Simulation summary

| crystal | case | functional | remark | result |
|---|---|---|---|---|
| (100) surface of β-ZrF4 | ligand transfer F* + AlCl(CH3)2 → CH3* + AlFCl(CH3), which hands CH3 to a top Zr atom (originally bonded to 6 F; already with 1 CH3 in place of as many F), simulation cell with a 1.54 nm² cross-section parallel to the surface | r2SCAN+rVV10 | this method missed its lab check on barriers; a barrierless path may exist; a higher saddle may lie on the way; a lower path may exist; the barrier may be largely the molecule's release from another site; the product has a lower form | largest cumulative energy rise from any state to a later one on the reaction and desorption pathway 2.69 eV |
| near-surface H out-diffusion in Rh(100) | H overlayer of areal density 10.4 nm⁻² (6 atoms per cell), most weakly held atom rising from its optimal site 2.15 to 4.3 Å beneath the surface to its optimal site no more than 2.15 Å beneath it, remainder left adsorbed | BEEF-vdW on rescaled rev-vdW-DF2 geometries | not checked against measurements; the saddle leads to a state with another adatom moved | Ea (overall, without ZPE) 0.40 eV |